When a neutral rubidium self-interstitial (Rb_i) in double perovskite InNaRb2F6 (30-atom supercell) is calculated with PBEsol, the calculated widest gap near the Fermi level is 4.179 eV and the calculated gap between filled and empty levels is 0.000 eV.
When GaIrFe (P-62m) is calculated with PET-OMat-S (machine-learned potential), the lowest optical phonon at the zone centre (negative if imaginary) is 59.15 cm⁻¹.
When Rh substituting for Pt in L10 CoPt (P4/mmm) (1 in 16) is calculated with PBEsol, the substitution energy is 0.3 eV.
We ran HSE06 on a Sn2CaK2S4(100) slab (C2/m) (6.5-Å-thick slab) and found that its calculated smallest direct gap is 2.290 eV.
We ran r2SCAN+SOC on In2ZnLa3 (P4/mmm) (remark: doubtful: it includes the strain energy of another functional's geometry) and found that its formation energy is -0.5 eV/atom.
When a neutral missing zinc atom (v_Zn) in Ga2Zn3Sr (P6/mmm) (36-atom supercell) is calculated with r2SCAN+SOC, the density of states within about 0.4 eV of the Fermi level is 0.312 states/eV per atom.
When TiOsRuSi (F-43m) is calculated with PET-MAD-S 1.6 (machine-learned potential), the bulk modulus is 233 GPa.
When substitutional magnesium on the manganese site (Mg_Mn) in Mn4TaTi (F-43m) (1 out of 16) is calculated with PBEsol+DMFT (remark: doubtful: the result may owe much to the strain of another method's geometry), the largest lasting moment of a d shell in the paramagnet is 1.060 μB and the largest instantaneous moment of a d shell is 2.321 μB.